Compound; Case; Functional; Remark; BE(Cl 2p3/2) relative to E_vac of the surface prior to adsorption (single-line experimental calibration) [eV]
amorphous HfO2 with 6.7 OH per nm²; Cl atom (bonded to Sn, and to Hf of the surface) of intact adsorbed SnCl4, coverage 0.84 per nm²; r²SCAN ΔSCF on r²SCAN+rVV10 geometries; "its lab check passed, but had no case like this; one small patch, and a learned potential made the glass"; 203.21